Simulation summary

We ran r2SCAN+rVV10 on BiGeTe3 in R3m, No. 160 and found that its energy of formation is -0.10 eV per atom. We ran r2SCAN on TcCoSi4 in I4/mcm, No. 140 and found that its energy of formation is -0.14 eV per atom. When lithium selenate in P21/c, No. 14 is calculated with r2SCAN+rVV10, the energy of formation is -1.42 eV per atom. As measured, Li2SeO4 (R-3) has a formation enthalpy of -1.6697 eV/atom (single crystal, 298.15 K, solution calorimetry). When LiAgGeF6 in P-31c, No. 163 is calculated with r2SCAN, the energy of formation is -2.50 eV per atom.